Compound, Space group, Case, Method, Remark, Theoretical band gap [eV], experiment
ordered Mg0.25Hg0.5Zn0.25Te, No. 82, -, PBE+D3(BJ), -, 0.64, -
tantalum oxide Ta2O5, No. 59, -, AM05, -, 2.11, Ta2O5 (phase not stated): band gap = 4.0 eV
MnP-type FeP, -, "(100) facet, thickness t = 10.2 Å", r2SCAN meta-GGA, not the ground state, 0.00, -
Al5P2As3, I-4m2, "(100) surface, 7.9 Å film", HSE06 hybrid DFT, -, 1.93, -
CLi4SrTe, No. 160, -, HSE06 hybrid DFT, -, 0.45, -
strontium calcium fluoride Sr2CaF6, No. 164, -, HSE06@PBE, -, 9.34, -
B2NP, P3m1, "(11-20) surface, 7.2 Å film", optB88-vdW, -, 1.17, -
C5HfSi4, No. 82, -, r2SCAN meta-GGA, -, 2.12, -
AlAs3GaIn3N2, No. 8, "(010) facet, thickness t = 3.9 Å", HSE03, -, 2.34, -
CdPdO2, Pmna, -, HSEsol, -, 2.23, -
indium aluminum arsenide InAl2As3, No. 156, -, HSE06 hybrid DFT, -, 1.68, -
AlAsGaN, No. 156, "(11-20) facet, thickness t = 3.5 Å", DFT (PBEsol), -, 2.18, -